{"formula": "CaNi3Cu2 intermetallic", "sg": "P6/mmm, No. 191", "xc": "OFR2", "DOS within ~0.4 eV of E_F [states/eV per atom]": 0.969}
{"formula": "Au6AgSn8 intermetallic", "sg": "R-3, No. 148", "xc": "PBEsol", "DOS within ~0.4 eV of E_F [states/eV per atom]": 0.398}